Computed values

Ca and Zr co-doped wurtzite Al0.75Sc0.25N (8.33% and 8.33% of cation sites, respectively), stress-free, one quasi-random Al28Sc12Zr4Ca4N48 cell; r²SCAN+rVV10 (remark: this method missed its lab check); ε_∞,⊥: 5.22; electronic dielectric constant along [0001]: 5.46
pristine Cu(111), intact adsorbed AsCl3, coverage 1.14 per nm²; r²SCAN on r²SCAN+rVV10 geometries (remark: at best metastable, as a reacted form is lower); surface work function in the presence of the adsorbate: 5.13 eV
SiH3I(ads) → SiH2I(ads) + H(ads) on Ti5Si3(0001) with mixed Si/Ti termination; rev-vdW-DF2 (remark: the program warned about an electronic state; the barrier may be too low, as DFT didn't follow the whole path; it probably has a faster way to split); Si-H bond length in the transition state (breaking bond): 2.11 Å; magnitude of the imaginary frequency at the transition state in the rigid-slab approximation: 325 cm^-1; net Bader charge on the adsorbate in the activated complex: -1.20 e; zero-point energy correction to the forward activation energy: -0.09 eV
gas-phase reaction SiI3N(C(CH3)(NCH(CH3)2))(CH(CH3)2) → CH3CH(CH3)NC(CH3)NC(CH3)CH3 + SiHI3; r²SCAN-D4//PBE0-D3(BJ) (remark: not checked against measurements); Δ_rH(298 K): 160.0 kJ mol⁻¹